Computed values

1. ZrFe4Si2(110) [Pnnm, no. 58]: DFT (r2SCAN) surface energy σ 2.10 J/m²